Ir6 Mo1 Rh1 (P-6m2, hexagonal), neutral Rh on the Ir site (site 1 of 2), 24-atom cell; PBEsol; density of states N(E) averaged over approximately E_F ± 0.4 eV: 0.988 states/eV per atom
A15 Ta3Au, Nb dopant on an Au site, 12.5% Nb; r2SCAN; density of states N(E) averaged over approximately E_F ± 0.4 eV: 0.977 states/eV per atom
HfW3N2 (P4mm), F substituting for N (next to 4 Hf and 2 W), 1 in 8; PBEsol; density of states N(E) averaged over approximately E_F ± 0.4 eV: 0.403 states/eV per atom
Al1 Ca1 Zn3 (I4mm, tetragonal), Ni dopant on a Zn site (4-fold site), 1 in 15; r2SCAN+rVV10; density of states N(E) averaged over approximately E_F ± 0.4 eV: 0.415 states/eV per atom